At the transition-state theory on r2SCAN+rVV10 level, the reaction [C4H9N]H* + HfCl4 → [C4H9N]HfCl3* + HCl at a full inhibitor layer of butylamine (bound by BuNH2 → C4H10N* + ½ H2; 6.1 per nm²), less one molecule per cell, on clean (110) facet of W (1.48 nm² slab cell, gas phase at 10 Pa) (remark: not checked against measurements; from a constrained structure, not a true saddle; the top may be a constrained point on the way into the layer; with estimated vibrations) shows a log10 of the prefactor of the reaction from the adsorbed state in s⁻¹ at 250 °C of 11.6.
According to transition-state theory on r2SCAN+rVV10, the reaction Ru(acac)2(CO)2 → Ru(acac)2(CO)* + CO (Ru(acac)2(CO)2 = bis(acetylacetonato)dicarbonylruthenium) on O-terminated TiN(111) with 1 ML O on the sites of the next N layer and H on 1/3 of the O atoms (1.62 nm² slab cell, gas phase at 10 Pa) (remark: this method missed its lab check on sticking probabilities; the saddle may be that of another motion; with estimated vibrations) has a log10 of the prefactor of the reaction from the adsorbed state in s⁻¹ at 250 °C of 11.1 and a log10 of the rate constant from the adsorbed state in s⁻¹ at 250 °C of -7.8.
At the transition-state theory on r2SCAN+rVV10 level, the reaction Hf(MeCp)2Me2 → Hf(MeCp)2Me* + Me* (Hf(MeCp)2Me2 = dimethylbis(methylcyclopentadienyl)hafnium) at a full inhibitor layer of butanethiol (bound by BuSH → C4H9S* + ½ H2; 6.1 per nm²), less one molecule per cell, on clean (111) facet of Cu (1.48 nm² slab cell, gas phase at 10 Pa) (remark: not checked against measurements; a higher saddle may lie on the way; a surface atom is drawn up, over an unknown barrier; from a constrained structure, not a true saddle; its electronic state is in doubt; the inhibitors move aside, over an unknown barrier; with estimated vibrations) shows a log10 of the prefactor of the reaction from the adsorbed state in s⁻¹ at 250 °C of 12.2 and a log10 of the rate constant from the adsorbed state in s⁻¹ at 250 °C of -20.6.
According to transition-state theory on r2SCAN+rVV10, the reaction [C4H9S]* + HfCp2Me2 → Me* + [C4H9S]Hf(C5H5)2Me (HfCp2Me2 = bis(cyclopentadienyl)dimethylhafnium) at a full inhibitor layer of butanethiol (bound by BuSH → C4H9S* + ½ H2; 5.7 per nm²) on clean (0001) facet of Ru (1.57 nm² slab cell, gas phase at 10 Pa) (remark: not checked against measurements; an inhibitor lifts off the surface, over an unknown barrier; from a constrained structure, not a true saddle; with estimated vibrations) has a log10 of the prefactor of the reaction from the adsorbed state in s⁻¹ at 250 °C of 10.6 and a log10 of the rate constant from the adsorbed state in s⁻¹ at 250 °C of -51.2.
According to transition-state theory on r2SCAN+rVV10, the reaction O-H* + Mo(cht)(CO)3 → O-Mo(CO)3(cht·H)* (Mo(cht)(CO)3 = tricarbonyl(cycloheptatriene)molybdenum) on a-HfO2 slab with 6.7 surface OH per nm² (1.19 nm² slab cell, gas phase at 10 Pa) (remark: this method missed its lab check on sticking probabilities; a higher saddle may lie on the way; a lower path may exist; one patch of a glass that a learned potential made; with estimated vibrations) has a log10 of the prefactor of the reaction from the adsorbed state in s⁻¹ at 250 °C of 11.3 and a log10 of the rate constant from the adsorbed state in s⁻¹ at 250 °C of -2.6.